SrV₆O₁₁ (space group Cc) by r2SCAN+U → electron occupation of the 3d subshell per vanadium atom 3.1, centroid of the occupied V 3d PDOS (E_VBM = 0) -3.09 eV, electron occupation of the 2p subshell per oxygen atom 5.0, centroid of the occupied O 2p PDOS (E_VBM = 0) -4.59 eV